Task: estimate the ωB97X-D3(BJ) result for gaseous Ag(OH) (name: hydroxosilver).
Answer: net Hirshfeld charge on the Ag atom 0.40 e and Hirshfeld charge of the hydroxo ligand -0.40 e

Q: What does ωB97X-D3(BJ) give for gaseous Ag(O2CH) (name: (formato)silver)?
A: The net Hirshfeld charge on the Ag atom is 0.52 e and the Hirshfeld charge on the formato ligand is -0.52 e.

Q: What does ωB97X-D3(BJ) give for gaseous AgCl(CNMe)⁺ (doublet, cation of: chloro(methyl isocyanide)silver)?
A: The net Hirshfeld charge on the Ag atom is 0.48 e, the net Hirshfeld charge on the Cl atom is 0.21 e, the Hirshfeld charge on the methyl isocyanide ligand is 0.31 e, the Hirshfeld spin population on the Ag atom is 0.08, the Hirshfeld spin population on the Cl atom is 0.91 and the Hirshfeld spin population on the methyl isocyanide ligand is 0.00.

Q: What does ωB97X-D3(BJ) give for gaseous AgCl(C2H4) (name: chloro(ethylene)silver)?
A: The net Hirshfeld charge on the Ag atom is 0.34 e, the net Hirshfeld charge on the Cl atom is -0.45 e and the q_Hirshfeld(C2H4) is 0.11 e.

Task: estimate the ωB97X-D3(BJ) result for gaseous AgS (name: silver monosulfide).
Answer: net Hirshfeld charge on the Ag atom 0.33 e, net Hirshfeld charge on the S atom -0.33 e, Hirshfeld spin population on the Ag atom 0.05 and Hirshfeld spin population on the S atom 0.95

Q: What does ωB97X-D3(BJ) give for gaseous Ag(dmae)⁺ (doublet, cation of: (2-dimethylaminoethoxo)silver)?
A: The net Hirshfeld charge on the Ag atom is 0.57 e, the Hirshfeld charge on the 2-dimethylaminoethoxo ligand is 0.43 e, the Hirshfeld spin population on the Ag atom is 0.01 and the Hirshfeld spin population on the 2-dimethylaminoethoxo ligand is 0.99.

Task: estimate the ωB97X-D3(BJ) result for gaseous AgMe⁻ (doublet, anion of: methylsilver).
Answer: net Hirshfeld charge on the Ag atom -0.53 e, Hirshfeld fragment charge of the CH3 ligand -0.47 e, Hirshfeld spin population on the Ag atom 0.86 and methyl Hirshfeld spin population 0.14

Q: What does ωB97X-D3(BJ) give for gaseous Ag(PF3)⁺ (singlet, cation of: (trifluorophosphine)silver)?
A: The net Hirshfeld charge on the Ag atom is 0.67 e and the q_Hirshfeld(PF3) is 0.33 e.

Q: What does ωB97X-D3(BJ) give for gaseous AgI⁺ (doublet, cation of: silver monoiodide)?
A: The net Hirshfeld charge on the Ag atom is 0.64 e, the net Hirshfeld charge on the I atom is 0.36 e, the Hirshfeld spin population on the Ag atom is 0.04 and the Hirshfeld spin population on the I atom is 0.96.

Q: What does ωB97X-D3(BJ) give for gaseous Ag(OH)⁻ (doublet, anion of: hydroxosilver)?
A: The net Hirshfeld charge on the Ag atom is -0.44 e, the Hirshfeld charge of the hydroxo ligand is -0.56 e, the Hirshfeld spin population on the Ag atom is 0.91 and the Hirshfeld spin on the coordinated OH group is 0.09.

Task: estimate the ωB97X-D3(BJ) result for gaseous Ag(N2)⁻ (singlet, anion of: (dinitrogen)silver).
Answer: net Hirshfeld charge on the Ag atom -0.96 e and Hirshfeld charge on the dinitrogen ligand -0.04 e

Task: estimate the ωB97X-D3(BJ) result for gaseous Ag(C2H4)⁺ (singlet, cation of: (ethylene)silver).
Answer: net Hirshfeld charge on the Ag atom 0.72 e and q_Hirshfeld(C2H4) 0.28 e